formula & symmetry & system & method & remark & work function [eV] \\
\hline
RhLaNP & P4/nmm, No. 129 & (100) facet, 5.8 Å film & mBEEF & - & 3.09 \\
Zr4CuC2N & R-3m & (11-20) surface, 4.9 Å film & PBEsol & - & 3.22 \\
Cu₆Ni₅Rh & P2/m, No. 10 & (001) facet, 6.1 Å film & r2SCAN & doubtful & 4.97 \\
Co5Ga6 & Immm & (001) surface, 6.0 Å film & HSE06 & - & 4.70 \\
AgPd₅ & Cmmm, No. 65 & (010) facet, 5.9 Å film & PBEsol & - & 5.20 \\
MgHfZn & - & (100) film, about 8 Å thick & HSE12s & doubtful: this k-mesh is coarse for a metal & 3.52 \\
CoRh & P4/mmm, No. 123 & (110) facet, 9.2 Å film & HSE06 & doubtful: the run may have ended in a false, metastable or unconverged electronic or spin state & 4.51 \\
HfYP₂ & R3̄m, No. 166 & (112̄0) facet, 3.8 Å film & r2SCAN & - & 3.31 \\